Bi2WO6 in Aea2 by r2SCAN -> optical dielectric constant 5.66, wavenumber of the lowest optical phonon at the Γ point -32 cm^-1, maximum zone-center phonon frequency with LO-TO splitting 989 cm^-1